Computed values

compound	system	theory	remark	result
gaseous PtI3	name: platinum triiodide	ωB97X-D3(BJ)	-	ω_2 (harmonic, 6 modes in ascending order) 32 cm⁻¹; ω_3 (harmonic, 6 modes in ascending order) 54 cm⁻¹; ω_4 (harmonic, 6 modes in ascending order) 190 cm⁻¹; ω_5 (harmonic, 6 modes in ascending order) 227 cm⁻¹; ω_6 (harmonic, 6 modes in ascending order) 251 cm⁻¹
melt-quenched amorphous InGaZnO4 (quench rate 270 K/ps)	O atom (bonded to 1 In and 2 Zn; 3.47 Å from the defect) at an O vacancy holding one H (charge +1; as H on metal; the missing O was bonded to 1 In, 1 Ga and 2 Zn; nearest metals Ga at 1.9 Å, Zn at 2.4 Å, Zn at 2.5 Å, In at 2.8 Å and Ga at 3.3 Å)	HSE06 on r²SCAN geometries	such values missed their lab check; a learned potential made the glass	oxygen-17 quadrupolar coupling C_Q 5.23 MHz
tetragonal (P42/nmc) ZrO2 with Ba on 3.12% of the cation sites and compensating vacancies on 1.56% of the O sites	clamped to the polar phase's (001) plane at -1% biaxial strain, in its own lowest orientation, one quasi-random Zr31BaO63 cell	HSE06 on r²SCAN+rVV10 geometries	not checked against measurements	ΔE_HOMO relative to the polar Pca2_1 film, aligned at the anions -0.05 eV; CBM relative to the polar Pca21 film's CBM, anion-aligned 0.18 eV
the gas-phase ion-pair formation e⁻ + CH2NMe2 → NMe2⁺ + CH2⁻ + e⁻	parent molecule: dimethylaminomethyl radical	PBE0-D3(BJ)//ωB97X-D3(BJ)	not checked against measurements; a ground state's spin is unsure; the ion is taken intact, though it has a lower isomer	thermochemical threshold at 0 K 12.21 eV